DFT results

formula; system; functional; remark; result
α-cristobalite SiO2(101) with 4.9 single silanols per nm²; "reaction O-Fe(C5H5)* + H2O + H2O → O-Fe(OH)* + CpH + H2O (co-reactant's ligand exchange; following O-H* + FeCp2 → O-Fe(C5H5)* + CpH; the grafted Fe is bonded to one O and one OH of the surface), 1.63 nm² cell"; r²SCAN+rVV10; this method missed its lab check on barriers; "activation energy with respect to the adsorbed reactant 1.20 eV; ΔE_TS with reactants at infinite separation as reference -0.36 eV; reverse barrier from the adsorbed products 1.37 eV; overall reaction barrier, maximum energy rise from any state to a subsequent state, including product desorption 2.01 eV"
beta-Si3N4 (0001) surface bearing 6.0 NH2 and 6.0 NH per nm²; etch step (*N)2(*NH)Si(NH2) + HF(g) + H2O(g) → (*N)(*NH)SiF(NH2) + *NH + H2O(g) (HF breaking the Si-N back bond (to *N), with H2O as the proton's relay), 1.50 nm² surface cell; rev-vdW-DF2//r²SCAN+rVV10; r2SCAN+rVV10 missed its lab check on barriers; "reaction barrier with respect to the adsorbed reactant 2.29 eV; saddle-point energy relative to the separated reactants 0.94 eV; reverse barrier from the adsorbed products 0.69 eV"
H-covered Si(111); reaction GaCH3(g) + H* → GaH(CH3)* (insertion in a surface bond) at a surface Si atom, 1.15 nm² cell; RPBE//r²SCAN+rVV10; not checked against measurements; "activation energy with respect to the adsorbed reactant 0.50 eV; ΔE_TS with reactants at infinite separation as reference 0.76 eV; ΔE‡_rev 1.42 eV; overall reaction barrier, maximum energy rise from any state to a subsequent state 0.76 eV"
H-terminated Ge(100)-(2×1) with one H per dimer atom; reaction Ge-H* + Ti(OiPr)4 → Ge-Ti(OiPr)3* + iPrOH (ligand exchange on a hydrogen-ended surface), 1.28 nm² surface cell; RPBE//r²SCAN+rVV10; "not checked against measurements; crowded by its periodic images; the saddle may be that of another motion"; "activation energy with respect to the adsorbed reactant 0.78 eV; ΔE_TS with reactants at infinite separation as reference 1.28 eV; reverse barrier from the adsorbed products -0.09 eV"